DFT results

| Compound | Space group | Functional | Result |
|---|---|---|---|
| Ba2LaFeO5 | P21/c | r2SCAN+U | elastic constant C11 101 GPa; elastic constant C12 36.8 GPa; elastic constant C13 48.0 GPa; elastic constant C22 118 GPa; elastic constant C23 60.7 GPa; elastic constant C33 147 GPa |
| ScNiAl | P-62m | r²SCAN | elastic constant C11 159 GPa; elastic constant C12 86.4 GPa; elastic constant C13 113 GPa; elastic constant C33 118 GPa; elastic constant C44 74.5 GPa |